At the optB88-vdW level, a (11-20) slab of C40 tungsten disilicide (7.6 Å thick layer) shows a work function of 4.82 eV. Experiment gives WSi2 (I4/mmm) a work function of 4.7 eV (approximate mid-value of reported values).

According to DFT-PBEsol, a neutral Nb vacancy (3-fold site) in hexagonal Nb3AlC2 (No. 194) (cell size N_atoms = 48) has an average outward breathing displacement of the defect's nearest neighbours of -0.013 Å and a max. displacement of host atoms of 0.091 Å.